## amorphous gallium zinc oxide with an atomic Ga:Zn ratio of 2:1, O atom (bonded to 2 Ga and 1 Zn; 2.68 Å from the defect) at an O vacancy holding one H (charge -1; as H on metal; the missing O was bonded to 3 Ga; nearest metals Ga at 1.5 Å, Ga at 2.0 Å, Zn at 2.7 Å, Ga at 2.8 Å and Zn at 3.4 Å)
DFT-r2SCAN results
remark: such values missed their lab check; a learned potential made the glass; metals trap two of the electrons
C_Q(¹⁷O): 5.13 MHz
ηQ: 0.76

## amorphous In-Ga-Zn oxide (In:Ga:Zn = 5:1:3), O atom (bonded to 3 In and 1 Zn; 3.12 Å from the defect) at interstitial H (charge -1; as a hydroxyl; nearest metals Zn at 2.3 Å, In at 2.6 Å, Ga at 2.8 Å, In at 2.9 Å and Zn at 3.0 Å)
DFT-r2SCAN results
remark: such values missed their lab check; a learned potential made the glass; it may ionize in a larger cell; metals trap two of the electrons, and in HSE06 such forms are almost never as stable as charge +1
C_Q(¹⁷O): -2.00 MHz
ηQ: 0.79

## amorphous indium zinc oxide with an atomic In:Zn ratio of 1:3, O atom (bonded to 2 In and 2 Zn; 3.40 Å from the defect) at an O vacancy holding two H (charge 0; as two H on metals; the missing O was bonded to 3 In and 1 Zn; nearest metals In at 1.7 Å, Zn at 2.3 Å, In at 2.4 Å, In at 2.7 Å and In at 3.6 Å)
DFT-r2SCAN results
remark: such values missed their lab check; a learned potential made the glass
C_Q(¹⁷O): 2.72 MHz
ηQ: 0.73

## amorphous In-Ga-Zn oxide (In:Ga:Zn = 10:1:1), O atom (bonded to 3 In and 1 Zn at 2.01 to 2.34 Å), defect-free, quenched sample 5
r2SCAN with semicore states results
remark: such values missed their lab check; a learned potential made the glass
C_Q(¹⁷O): 2.61 MHz